Computed values

Compound, Case, Theory, Remark, Quadrupole coupling C_Q of ⁶⁷Zn [MHz]
a-InGaZnO4 cooled at a rate of 270 × 10¹² K/s, "Zn atom (bonded to 5 O at 1.94 to 2.24 Å), no defects, quench #3", r2SCAN with semicore states, such values missed their lab check; a learned potential made the glass, 25.3